Simulation summary

compound; space group; system; theory; remark; largest local magnetic moment (spin contribution) [μB]
Li2MnF5; C2/c; -1% uniaxial strain along [010]; TPSS; not the ground state; 3.187